DFT results

Task: estimate the r2SCAN meta-GGA result for a complex of the Ti vacancy and interstitial H in tetragonal SrTiO3 [I4/mcm, #140] (charge -3, C1 but nearly Cs symmetry, local vibrational mode: the only one, mainly a stretch of O-H) (remark: the perfect host has unstable modes in r2SCAN).
Answer: 1D anharmonic fundamental frequency along this mode 3430 cm⁻¹, first-overtone band position including anharmonicity 6671 cm⁻¹, anharmonic fundamental frequency with H replaced by D 2534 cm⁻¹, frequency ratio r = ω_H/ω_D including anharmonicity 1.354 and relative anharmonic correction to the harmonic frequency -5.0 %

Q: What does r2SCAN meta-GGA give for a complex of N substituting for O and interstitial H in rutile SnO2 (charge 0, Cs symmetry, local vibrational mode: the highest of 4, mainly a stretch of N-H)?
A: The 1D anharmonic fundamental frequency along this mode is 3216 cm⁻¹, the first-overtone band position including anharmonicity is 6270 cm⁻¹, the anharmonic fundamental frequency with H replaced by D is 2377 cm⁻¹, the frequency ratio r = ω_H/ω_D including anharmonicity is 1.353 and the relative anharmonic correction to the harmonic frequency is -4.6 %.